Calculated properties

ordered Hf0.5Zr0.5O2 (Pc), Cu_Hf, spin state with total moment 4 μB for defect charge +1 and 3 μB for defect charge 0; DD-r2SCAN (remark: one charge is never the lowest (negative U); the same atoms are lower as another defect; the spin is unsure; the host also self-traps holes; such values missed their lab check); vertical hole photoionization energy of the defect in charge state +1: 1.93 eV
elemental silicon, C_Si–H_i pair, spin state with total moment 1 μB for defect charge 0 and 0 μB for defect charge -1; HISS (remark: such values missed their lab check); vertical photoionisation energy for electron release from charge state -1: 0.15 eV; classical (Franck-Condon) emission energy for radiative hole capture at charge -1: 1.27 eV
α-aluminum(III) oxide (R-3c), Ir_i, spin state with total moment 0 μB for defect charge -1 and 1 μB for defect charge -2; HISS (remark: the same atoms are lower as another defect; such values missed their lab check); vertical photoionisation energy for electron release from charge state -2: 4.55 eV; classical (Franck-Condon) emission energy for radiative hole capture at charge -2: 4.90 eV
monoclinic hafnium(IV) oxide, Br_O, O site with Hf coordination number 3 and average bond distance 2.08 Å, supercell moment 1 μB for charge +2, 0 μB for charge +1; HSE06 (remark: it has rearranged away from the named sites; one charge is never the lowest (negative U); the host also self-traps holes; such energies were too low in their lab check); vertical hole photoionization energy of the defect in charge state +2: 2.10 eV
A-lanthanum sesquioxide, V_O, on O bonded to 4 La at 2.39 Å on average, magnetization 1 μB per cell at charge -1 and 2 μB per cell at charge -2, not the lowest-energy form at charge -1; HSE06 (remark: one charge is never the lowest (negative U); the spin is unsure; such energies were too low in their lab check); vertical photoionisation energy for electron release from charge state -2: 1.21 eV
monoclinic zirconium(IV) oxide (P21/c), Hg_Zr, spin state with total moment 0 μB for defect charge +2 and 1 μB for defect charge +1; HSE06 (remark: the host also self-traps holes; such energies were too low in their lab check); vertical hole photoionization energy of the defect in charge state +2: 1.77 eV
indium gallium zinc oxide (P2/m), V_O, cation-ordered model, O sublattice site surrounded by 1 Ga + 3 In at 2.15 Å on average, spin moment 0 μB at charge +2 and 1 μB at charge +1, higher-energy local minimum at charge +1; DD-r2SCAN (remark: one charge is never the lowest (negative U); such values missed their lab check); vertical photoionisation energy for electron release from charge state +1: 1.72 eV; classical (Franck-Condon) emission energy for radiative hole capture at charge +1: 2.36 eV
alpha-quartz silicon(IV) oxide, C_Si, spin state with total moment 1 μB for defect charge -1 and 0 μB for defect charge -2; DD-r2SCAN (remark: it has rearranged away from the named sites; one charge is never the lowest (negative U); the same atoms are lower as another defect; such values missed their lab check); vertical photoionisation energy for electron release from charge state -2: 3.49 eV; classical (Franck-Condon) emission energy for radiative hole capture at charge -2: 7.09 eV